Simulation summary

Formula & Symmetry & Functional & Remark & Result \\
\hline
Fe6O5F7 & P1 & r²SCAN+U & - & m_h* at 20° from [11−1] 42 m₀ \\
La2Au6Si3 & P-62m & HSE06 & - & calculated energy gap 0.00 eV \\
ScCu4 & I4/m & r2SCAN & - & perceptual lightness L* 81; CIELAB a* (+ red, − green) 1; CIE b* 7; chroma in the CIE L*a*b* colour space 7 \\
Ho2RhSi3 & P63/mmc & r2SCAN & metallic, and in good metals electrons carry most of the heat & carrier thermal conductivity at 300 K according to the Wiedemann–Franz law 22 W/(m·K); Pugh's ratio B/G 1.48; longitudinal speed of sound 5.36 km/s; transverse sound velocity 3.20 km/s; v_m 3.54 km/s; Θ_D 397 K; glass limit of κ_lat 0.93 W/(m·K) \\
Mn2GeO4 & Pbam & r²SCAN+U & - & m_e* (DOS) 0.32 m₀; effective DOS N_c (T = 300 K) 4.6e+18 cm⁻³; energy of the next same-spin conduction band above the lowest conduction band 1.53 eV; hole effective mass m_h* 2.2 m₀; hole DOS effective mass 5.4 m₀; effective density of states in the valence band at 300 K 3.1e+20 cm⁻³ \\
rock salt dysprosium bismuthide & - & r²SCAN+rVV10 & - & 5d orbital population per Dy atom (occupied states) 2.0; 6s orbital population per Bi atom (occupied states) 1.6; normalized first moment of the occupied Bi 6s projected density of states about E_F -10.88 eV; 6p orbital population per Bi atom (occupied states) 3.8; normalized first moment of the occupied Bi 6p projected density of states about E_F -2.36 eV \\
RbK4CuO2Se & P4/mmm & r²SCAN+rVV10 & - & K NQCC (absolute value) 8.33 MHz; highest K NQR frequency 4.17 MHz; electric field gradient (EFG) V_zz at copper nuclei -9.84 ×10²¹ V/m²; (V_xx − V_yy)/V_zz at the Cu site 0.00; Cu NQCC (absolute value) 52.4 MHz; highest Cu NQR frequency 26.2 MHz \\
Ag6AuBi & P-6m2 & r2SCAN & - & 4d orbital population per Ag atom (occupied states) 9.9; normalized first moment of the occupied Ag 4d projected density of states about E_F -4.84 eV; 5d orbital population per Au atom (occupied states) 9.8; normalized first moment of the occupied Au 5d projected density of states about E_F -4.11 eV; 6s orbital population per Bi atom (occupied states) 1.9; normalized first moment of the occupied Bi 6s projected density of states about E_F -11.25 eV \\
Tl3Mg2NiF9 & P-3m1 & r²SCAN+U & - & conduction-band effective mass 7.30 m₀ \\
low-temperature trithallium lead pentabromide & - & r²SCAN+rVV10 & - & mean Bader charge on thallium atoms 0.68 e; mean Bader charge on lead atoms 1.20 e; mean Bader charge on bromine atoms -0.65 e \\
Pd8Ga2Si & C2/m & r2SCAN & - & electric field gradient (EFG) V_zz at gallium nuclei 4.38 ×10²¹ V/m²; (V_xx − V_yy)/V_zz at the Ga site 0.04; Ga NQCC (absolute value) 18.1 MHz; highest Ga NQR frequency 9.05 MHz; electric field gradient (EFG) V_zz at silicon nuclei -1.22 ×10²¹ V/m²; (V_xx − V_yy)/V_zz at the Si site 0.63 \\
Li6CaI8 & Fm-3m & HSE06 & - & calculated energy gap 5.18 eV \\